DFT results

PET-OMAD-S (machine-learned potential) run on Lu-Sc-Zn-In compound LuScZnIn (I4/mmm, No. 139) finished: bulk modulus = 70 GPa